DFT results

Within ωB97M-V/SMD//B3LYP-D4, the third transition state in the aqueous cleavage of the Ge-N bond of GeF3-NHGe(OH)3 (a cluster model of the oxidised surface of a nitride of Ge) by OH⁻ (3 further explicit waters, etchant at 1 mol/L, associative path; at this point: Ge-O forms) is found to have a Ge-N Wiberg bond order (bond to the leaving group) of 0.78, an intrinsic atomic orbital charge on the central Ge of 1.78 e, an intrinsic atomic orbital charge on the leaving N of -1.09 e and a Ge-O Wiberg bond order (forming bond) of 0.10.

the fourth transition state in the aqueous cleavage of the Ge-N bond of GeF3-NH2 (a cluster model of the oxidised surface of a nitride of Ge) by F⁻ (3 further explicit waters, etchant at 1 mol/L, associative path; at this point: Ge-F forms) was studied in ωB97M-V/SMD//B3LYP-D4, where its Ge-N Wiberg bond order (bond to the leaving group) equals 0.56, its intrinsic atomic orbital charge on the central Ge equals 1.83 e, its intrinsic atomic orbital charge on the leaving N equals -0.75 e and its Ge-F Wiberg bond order (forming bond) equals 0.08.